DFT results

monoclinic hafnia, interstitial Mo (Mo(i)), N↑ − N↓ equivalent to 1 μB at q = +3 and 2 μB at q = +2, higher-lying local minimum at q = +3
functional: HSE06
remark: such values missed their lab check
relaxation energy (charge +3, from the geometry of charge +2): 0.96 eV
Huang Rhys factor (charge +3, from the geometry of charge +2): 21
effective phonon energy (charge +3, along the +3/+2 configuration coordinate): 39 meV
relaxation energy (charge +2, from the geometry of charge +3): 0.96 eV
Huang Rhys factor (charge +2, from the geometry of charge +3): 22
effective phonon energy (charge +2, along the +3/+2 configuration coordinate): 37 meV